## (110) LiInF₃ surface (P1̄, no. 2), slab thickness = 8.8 Å
optB86b-vdW results
calculated band gap Eg: 0.00 eV

## BaCu₃InS₄ (Ama2, no. 40), aluminum on the indium site, substitution level 1/4
PBEsol results
substitution energy: -1.36 eV

## (112̄0) ScCu₄P₂ surface (R3̄m, no. 166), slab thickness = 5.9 Å
r²SCAN+rVV10 results
density of states within about 0.2 eV of the Fermi energy: 0.415 states/eV per atom

## In₂GaAlS₆ (C2/c, no. 15)
PBEsol results
transverse acoustic velocity vT in polycrystalline form: 2.108 km s⁻¹
Debye temperature ΘD from the average sound velocity: 247.6 K

## Sc₅Ge₃ (Fmmm, no. 69), molybdenum on the scandium site (14-fold site), substitution level 1/20
r²SCAN results
substitution energy: 0.95 eV

## CaCoSb₂ (P4/nmm, no. 129)
PBEsol results
density of states within about 0.4 eV of the Fermi energy: 0.602 states/eV per atom
spin polarization P close to the Fermi level: -0.81 %
maximum spin magnetic moment on a single atom: 0.575 Bohr magnetons

## (010) GaAl₂PSb₂ surface (Cm, no. 8), slab thickness = 8.4 Å
r²SCAN+D3(BJ)-ATM results
E_vac − E_CBM: 4.08 eV

## Sc5Pd4Au (P4/mmm), (101) surface, 12.8 Å film
r²SCAN+SOC results
density of states within about 0.2 eV of the Fermi energy: 0.652 states/eV per atom

## PtPdAuGa (P4mm, no. 99)
HSE06 results
volume per atom: 15.4 Å³/atom

## (110) PtGaGe surface (F4̄3m, no. 216), slab thickness = 10.5 Å
LDA results
calculated band gap Eg: 0.00 eV

## Tl2CuAsO4 (P21), neutral Tl vacancy (4-fold site), 32-atom cell
PBEsol results
remark: doubtful
total spin moment per cell: 1 Bohr magnetons

## SrCu₄Sn (F4̄3m, no. 216), silver on the copper site, substitution level 1/16
HSE06 results
calculated largest eigenvalue gap in the neighborhood of the Fermi level: 0.311 eV
calculated occupied-unoccupied gap: 0.311 eV

## Ag₂CuSn (Pmmn, no. 59)
PET-OMat-S (machine-learned potential) results
volume per atom: 17.9 Å³/atom

## (100) In₂AlN₂As surface (Imm2, no. 44), slab thickness = 3.7 Å
PBEsol results
surface energy: 0.66 J m⁻²

## LaIrGe₂Si (I4mm, no. 107), neutral germanium-on-silicon antisite defect, 25-atom cell, μi = μi(pure element)
rev-vdW-DF2 results
remark: doubtful: it includes the strain energy of another functional's geometry
formation enthalpy: 0.18 eV

## Co4Cu (R-3m), (10-11) surface, 8.5 Å film
MACE-MPA-0 (machine-learned potential) results
surface energy: 2.37 J m⁻²